r2SCAN-D4//ωB97X-D3(BJ) gives the splitting of a free LaF₂ molecule into neutral LaF and F fragments (remark: not checked against measurements) a bond dissociation energy (BDE) at 0 K of 6.62 eV.

CCSD(T)//ωB97X-D3(BJ) gives the splitting of a free CHClI₂ molecule into neutral CClI₂ and H fragments (remark: not checked against measurements) a bond dissociation energy (BDE) at 0 K of 3.88 eV.

r2SCAN-D4//ωB97X-D3(BJ) gives the reaction SnF₄(CO)(g) → SnF₄(g) + CO(g) (remark: not checked against measurements) a bond dissociation energy (BDE) at 0 K of 0.29 eV.

CCSD(T)//ωB97X-D3(BJ) gives the gas-phase dissociation SeBr3 → SeBr2 + Br (remark: not checked against measurements) a bond dissociation energy (BDE) at 0 K of 0.58 eV.

r2SCAN-D4//ωB97X-D3(BJ) predicts that the splitting of a free AlOF molecule into neutral AlO and F fragments (remark: not checked against measurements) has a bond dissociation energy (BDE) at 0 K of 5.80 eV.

B2GP-PLYP-D3(BJ)//ωB97X-D3(BJ) predicts that the gas-phase dissociation BCl2(NEt2) → BCl2 + NEt2 (remark: not checked against measurements) has a bond dissociation energy (BDE) at 0 K of 5.35 eV.

B2GP-PLYP-D3(BJ)//ωB97X-D3(BJ) predicts that the gas-phase dissociation Ru(allyl)I → RuI + allyl (remark: not checked against measurements) has a bond dissociation energy (BDE) at 0 K of 3.28 eV.

r2SCAN-D4//ωB97X-D3(BJ) predicts that the gas-phase dissociation VBr2 → VBr + Br (remark: not checked against measurements) has a bond dissociation energy (BDE) at 0 K of 4.12 eV.

B2GP-PLYP-D3(BJ)//ωB97X-D3(BJ) gives the gas-phase dissociation GaCl2(OPh) → GaCl(OPh) + Cl (remark: not checked against measurements) a bond dissociation energy (BDE) at 0 K of 4.14 eV.

PBE0-D3(BJ)//ωB97X-D3(BJ) gives the gas-phase dissociation MoO(Me-amd) → Mo(Me-amd) + O (Me-amd: N,N'-dimethylacetamidinato) (remark: not checked against measurements) a bond dissociation energy (BDE) at 0 K of 6.97 eV.

ωB97M-V//ωB97X-D3(BJ) predicts that the gas-phase dissociation Cu(acac)(PF3) → Cu(acac) + PF3 (acac: acetylacetonato) (remark: not checked against measurements) has a bond dissociation energy (BDE) at 0 K of 1.32 eV.

PBE0-D3(BJ)//ωB97X-D3(BJ) predicts that the gas-phase fragmentation of CF₃CF=CHF into CF₃CFCF and atomic hydrogen (parent molecule: (Z)-1,2,3,3,3-pentafluoropropene) (remark: not checked against measurements) has a bond dissociation energy (BDE) at 0 K of 4.79 eV.

r2SCAN-D4//ωB97X-D3(BJ) gives the gas-phase dissociation Zn(EtCp)2 → Zn(EtCp) + EtCp (remark: not checked against measurements) a bond dissociation energy (BDE) at 0 K of 2.38 eV.

r2SCAN-D4//ωB97X-D3(BJ) gives the gas-phase dissociation SiF3(OtBu) → SiF3 + OtBu (remark: not checked against measurements) a bond dissociation energy (BDE) at 0 K of 5.19 eV.

PBE0-D3(BJ)//ωB97X-D3(BJ) predicts that the dissociation of gaseous Hf(NH₂) into Hf and NH₂ (remark: not checked against measurements; an atom's spin-orbit lowering may be too small) has a bond dissociation energy (BDE) at 0 K of 4.37 eV.

ωB97M-V//ωB97X-D3(BJ) predicts that the splitting of a free MnBr(CO)₃ molecule into neutral Mn(CO)₃ and Br fragments (remark: not checked against measurements) has a bond dissociation energy (BDE) at 0 K of 3.54 eV.

r2SCAN-D4//ωB97X-D3(BJ) gives the splitting of a free ClNO₂ molecule into neutral NO₂ and Cl fragments (remark: not checked against measurements) a bond dissociation energy (BDE) at 0 K of 1.58 eV.

B2GP-PLYP-D3(BJ)//ωB97X-D3(BJ) predicts that the reaction W(CO)₂(g) → W(CO)(g) + CO(g) (remark: not checked against measurements; a ground state's spin is unsure) has a bond dissociation energy (BDE) at 0 K of 2.58 eV.

PBE0-D3(BJ)//ωB97X-D3(BJ) predicts that the gas-phase dissociation SiMe(NHMe) → Si(NHMe) + CH3 (remark: not checked against measurements) has a bond dissociation energy (BDE) at 0 K of 3.02 eV.

B2GP-PLYP-D3(BJ)//ωB97X-D3(BJ) predicts that the gas-phase dissociation SnMe3(NH2) → SnMe2(NH2) + CH3 (remark: not checked against measurements) has a bond dissociation energy (BDE) at 0 K of 2.79 eV.

ωB97M-V//ωB97X-D3(BJ) predicts that the gas-phase dissociation c-C4H2F4 → C4HF4 (SMILES FC1(F)[C]=CC1(F)F) + H (parent molecule: 3,3,4,4-tetrafluorocyclobutene) (remark: not checked against measurements) has a bond dissociation energy (BDE) at 0 K of 5.01 eV.

PBE0-D3(BJ)//ωB97X-D3(BJ) gives the splitting of a free SbOCl molecule into neutral SbO and Cl fragments (remark: not checked against measurements) a bond dissociation energy (BDE) at 0 K of 3.44 eV.

ωB97M-V//ωB97X-D3(BJ) predicts that the splitting of a free VO₂Br molecule into neutral VO₂ and Br fragments (remark: not checked against measurements; unsure, as CCSD(T) disagrees) has a bond dissociation energy (BDE) at 0 K of 3.39 eV.

CCSD(T)//ωB97X-D3(BJ) predicts that the gas-phase dissociation MoO2(OEt) → MoO2 + OEt (remark: not checked against measurements; some of this molecule's thresholds have a large triples correction; a structure keeps a stray imaginary mode) has a bond dissociation energy (BDE) at 0 K of 4.60 eV.

r2SCAN-D4//ωB97X-D3(BJ) predicts that the splitting of a free C₂F₅Cl molecule into neutral CF₂ClCF₂ and F fragments (parent molecule: chloropentafluoroethane) (remark: not checked against measurements) has a bond dissociation energy (BDE) at 0 K of 5.13 eV.

ωB97M-V//ωB97X-D3(BJ) predicts that the gas-phase dissociation CHF2CH2 → CH2=CF2 + H (parent molecule: 2,2-difluoroethyl radical) (remark: not checked against measurements) has a bond dissociation energy (BDE) at 0 K of 1.48 eV.

B2GP-PLYP-D3(BJ)//ωB97X-D3(BJ) predicts that the gas-phase dissociation EtPO3H2 → CH3CHP(O)(OH)2 + H (parent molecule: ethylphosphonic acid) (remark: not checked against measurements) has a bond dissociation energy (BDE) at 0 K of 4.13 eV.

B2GP-PLYP-D3(BJ)//ωB97X-D3(BJ) predicts that the reaction Ir(O₂CH)₂(g) → Ir(O₂CH)(g) + O₂CH(g) (remark: not checked against measurements; a ground state's spin is unsure) has a bond dissociation energy (BDE) at 0 K of 5.19 eV.

CCSD(T)//ωB97X-D3(BJ) gives the gas-phase dissociation Si(OMe)2 → Si(OMe) + OCH3 (remark: not checked against measurements) a bond dissociation energy (BDE) at 0 K of 4.83 eV.

r2SCAN-D4//ωB97X-D3(BJ) predicts that the gas-phase dissociation SnCl(OH) → SnCl + OH (remark: not checked against measurements) has a bond dissociation energy (BDE) at 0 K of 3.95 eV.

PBE0-D3(BJ)//ωB97X-D3(BJ) gives the splitting of a free PH₂I molecule into neutral PHI and H fragments (remark: not checked against measurements) a bond dissociation energy (BDE) at 0 K of 3.12 eV.

PBE0-D3(BJ)//ωB97X-D3(BJ) predicts that the reaction CF₂CFCF₂(g) → C₂F₃(g) + CF₂(g) (parent molecule: pentafluoroallyl radical) (remark: not checked against measurements) has a bond dissociation energy (BDE) at 0 K of 3.57 eV.